A Ga atom (bonded to 4 O; 3.44 Å from the defect) at interstitial H (charge -1; as a hydroxyl; nearest metals Zn at 2.5 Å, In at 2.6 Å, Zn at 2.6 Å, In at 3.0 Å and Zn at 3.0 Å) in InGaZnO4 in a low-density amorphous state at 4.75 g/cm³ was studied in HSE06 on r2SCAN geometries (remark: such values missed their lab check; a learned potential made the glass; it may ionize in a larger cell; metals trap two of the electrons, and in HSE06 such forms are almost never as stable as charge +1), where its quadrupole coupling C_Q of ⁷¹Ga equals 22.2 MHz.